Crystal, Case, Method, Remark, Result
amorphous SiO2 film surface with an areal OH density of 4.1/nm², "reaction C2H5O* + H2 → EtOH + H* at a full inhibitor layer of ethanol (bound by EtOH + OH* → C2H5O* + H2O; 3.4 per nm²), supercell area of 1.45 nm²", r²SCAN+rVV10, one patch of a glass that a learned potential made; the saddle covers only part of the step; the slab has a lower form, Bader charge of the reacting Si atom at the transition state 3.30 e; Bader charge of the reacting O atom at the transition state -1.30 e
amorphous Si3N4 with surface densities of 4.3 NH2 and 4.3 NH per nm², "reaction [C4H7O2]* + HfCl4 → Cl* + [C4H7O2]HfCl3 at a full inhibitor layer of butanoic acid (bound by nPrCOOH + NH2* → C4H7O2* + NH3; 4.3 per nm²), supercell area of 1.16 nm²", r²SCAN+rVV10, an unconfirmed saddle; one patch of a glass that a learned potential made; the slab has a lower form, Bader charge of the reacting Si atom at the transition state 3.11 e; Bader charge of the reacting O atom at the transition state -1.42 e; Bader charge of the reacting Hf atom at the transition state 2.56 e; Bader charge of the reacting Cl atom at the transition state -0.68 e